r²SCAN run on Ti [#194], freestanding 1.86 nm thick membrane with (0001) surface orientation, made, thickness of 8 atomic planes (remark: not checked against measurements; magnetic here, unlike the bulk, perhaps spuriously) finished: excess energy over the bulk crystal (0 K) = 0.231 eV/atom, excess energy per nominal surface area (0 K) = 1.98 J/m²
r²SCAN run on TiAl [P4/mmm], free-standing 1.71 nm diameter [110] nanowire, indices of the four-atom cell, 40 atoms per repeat, as Al20Ti20 (remark: not checked against measurements; magnetic here, unlike the bulk, perhaps spuriously) finished: excess energy over the bulk crystal (0 K) = 0.473 eV/atom, excess energy per nominal surface area (0 K) = 2.01 J/m²
RPBE on rescaled r²SCAN geometries run on Ta2N [P-3m1], free-standing 1.78 nm thick (10-10) film, 20 atomic layers, both faces Ta-terminated and cut 0.89 Å above the next Ta layer (remark: not checked against measurements) finished: excess energy over the bulk crystal (0 K, surplus atoms referred to Ta metal) = 0.234 eV/atom, excess energy per nominal surface area (0 K, surplus atoms referred to Ta metal) = 2.45 J/m²
r²SCAN run on HfSi2 [#63], freestanding 0.73 nm thick membrane with (001) surface orientation, made, thickness of 4 atomic planes (remark: not checked against measurements) finished: excess energy over the bulk crystal (0 K) = 0.439 eV/atom, excess energy per nominal surface area (0 K) = 1.58 J/m²
r²SCAN run on Os [P63/mmc], free-standing 3.01 nm thick (11-20) film, 22 atomic layers (remark: not checked against measurements; magnetic here, unlike the bulk, perhaps spuriously) finished: excess energy over the bulk crystal (0 K) = 0.254 eV/atom, excess energy per nominal surface area (0 K) = 4.37 J/m²
r²SCAN run on AlCu3 [#59], freestanding 0.89 nm thick membrane with (001) surface orientation, made, 8 atomic planes, both surfaces mixed Al-Cu, terminating cut 0.77 Å above the next Cu plane, b longer than a (remark: not checked against measurements) finished: excess energy over the bulk crystal (0 K) = 0.246 eV/atom, excess energy per nominal surface area (0 K) = 1.46 J/m²
PBEsol on rescaled r²SCAN geometries run on Si2Ta [#180], freestanding 0.43 nm thick membrane with (10-11) surface orientation, made, 11-layer slab, Si-terminated on both sides, outermost Si–Si interlayer spacing 0.67 Å before relaxation (remark: not checked against measurements) finished: excess energy over the bulk crystal (0 K, surplus atoms referred to diamond Si) = 0.902 eV/atom, excess energy per nominal surface area (0 K, surplus atoms referred to diamond Si) = 2.15 J/m²
r²SCAN run on AlNb3 [#223], freestanding 1.24 nm thick membrane with (100) surface orientation, made, 9-layer slab, Al/Nb-terminated on both sides (remark: not checked against measurements; magnetic here, unlike the bulk, perhaps spuriously) finished: excess energy over the bulk crystal (0 K, surplus atoms referred to Al metal) = 0.350 eV/atom, excess energy per nominal surface area (0 K, surplus atoms referred to Al metal) = 1.97 J/m²
RPBE on rescaled r²SCAN geometries run on Au [#225], isolated [110] nanowire with a diameter of 2.3 nm, made, 69 atoms/cell (remark: not checked against measurements) finished: excess energy over the bulk crystal (0 K) = 0.117 eV/atom, excess energy per nominal surface area (0 K) = 0.59 J/m²
PBEsol on rescaled r²SCAN geometries run on Al3Zr [#139], freestanding 0.71 nm thick membrane with (110) surface orientation, made, D023, 5 atomic planes, Al termination on top and bottom (remark: not checked against measurements) finished: excess energy over the bulk crystal (0 K, surplus atoms referred to Al metal) = 0.432 eV/atom, excess energy per nominal surface area (0 K, surplus atoms referred to Al metal) = 1.43 J/m²